compound, space group, theory, result
Ca3 Se2 Te1, Immm, r2SCAN with spin–orbit coupling, spin-orbit split-off energy 0.60 eV; SOC-induced valence-band spin splitting 0.00 meV; α (VB spin splitting) 0.00 eV Å; energy separation of the spin-split conduction bands 0.00 meV; spin-splitting coefficient α_CB 0.00 eV Å
BN, F-43m, r2SCAN with spin–orbit coupling, spin-orbit split-off energy 0.021 eV; SOC-induced valence-band spin splitting 0.00 meV; energy separation of the spin-split conduction bands 0.00 meV
Ge1 Se4 Zn2, I-4, r2SCAN with spin–orbit coupling, spin-orbit split-off energy 0.37 eV; SOC-induced valence-band spin splitting 0.00 meV; α (VB spin splitting) 0.06 eV Å; energy separation of the spin-split conduction bands 0.00 meV; spin-splitting coefficient α_CB 0.08 eV Å
(NH4)2PdCl6, Fm-3m, r2SCAN with spin–orbit coupling, spin-orbit split-off energy 0.069 eV; SOC-induced valence-band spin splitting 0.00 meV; α (VB spin splitting) 0.00 eV Å; energy separation of the spin-split conduction bands 0.00 meV; spin-splitting coefficient α_CB 0.00 eV Å
Li4BaAs2, R-3m, r2SCAN with spin–orbit coupling, spin-orbit split-off energy 0.27 eV; SOC-induced valence-band spin splitting 0.00 meV; α (VB spin splitting) 0.00 eV Å; energy separation of the spin-split conduction bands 0.00 meV; spin-splitting coefficient α_CB 0.00 eV Å
ordered LiAlSe0.5S1.5, C2, r2SCAN with spin–orbit coupling, spin-orbit split-off energy 0.18 eV; SOC-induced valence-band spin splitting 0.00 meV; α (VB spin splitting) 0.10 eV Å; energy separation of the spin-split conduction bands 0.00 meV
Al2 Ga1 Sb3, Cc, r2SCAN with spin–orbit coupling, spin-orbit split-off energy 0.67 eV; SOC-induced valence-band spin splitting 0.00 meV; energy separation of the spin-split conduction bands 8 meV; spin-splitting coefficient α_CB 0.42 eV Å
Pb1 Pd1 Ti1, F-43m, r2SCAN with spin–orbit coupling, spin-orbit split-off energy 0.12 eV; SOC-induced valence-band spin splitting 0.00 meV; energy separation of the spin-split conduction bands 48 meV; spin-splitting coefficient α_CB 0.44 eV Å
I1 Na3 O1, Pm-3m, r2SCAN with spin–orbit coupling, spin-orbit split-off energy 0.10 eV; SOC-induced valence-band spin splitting 0.00 meV; α (VB spin splitting) 0.00 eV Å; energy separation of the spin-split conduction bands 0.00 meV; spin-splitting coefficient α_CB 0.00 eV Å
Hf1 S2, Fd-3m, r2SCAN with spin–orbit coupling, spin-orbit split-off energy 0.17 eV; SOC-induced valence-band spin splitting 0.00 meV; α (VB spin splitting) 0.00 eV Å; energy separation of the spin-split conduction bands 0.00 meV; spin-splitting coefficient α_CB 0.00 eV Å
Ag1 Al1 Se1 Te1, I212121, r2SCAN with spin–orbit coupling, spin-orbit split-off energy 0.46 eV; SOC-induced valence-band spin splitting 24 meV; α (VB spin splitting) 0.38 eV Å; energy separation of the spin-split conduction bands 0.00 meV
Ca1 Se6 Sr5, C2/m, r2SCAN with spin–orbit coupling, spin-orbit split-off energy 0.40 eV; SOC-induced valence-band spin splitting 0.00 meV; α (VB spin splitting) 0.00 eV Å; energy separation of the spin-split conduction bands 0.00 meV; spin-splitting coefficient α_CB 0.00 eV Å
Cs3 H6 Ir1, Fm-3m, r2SCAN with spin–orbit coupling, spin-orbit split-off energy 0.60 eV; SOC-induced valence-band spin splitting 0.00 meV; α (VB spin splitting) 0.00 eV Å; energy separation of the spin-split conduction bands 0.00 meV; spin-splitting coefficient α_CB 0.00 eV Å
NaLiCu2Cl4, I-42m, r2SCAN with spin–orbit coupling, spin-orbit split-off energy 0.099 eV; SOC-induced valence-band spin splitting 0.00 meV; energy separation of the spin-split conduction bands 0.00 meV
ordered Ga0.875Al0.125Sb, F-43m, r2SCAN with spin–orbit coupling, spin-orbit split-off energy 0.70 eV; SOC-induced valence-band spin splitting 0.00 meV; energy separation of the spin-split conduction bands 0.00 meV
La6Al2SiS14, P3, r2SCAN with spin–orbit coupling, spin-orbit split-off energy 0.14 eV; SOC-induced valence-band spin splitting 0.00 meV; energy separation of the spin-split conduction bands 4 meV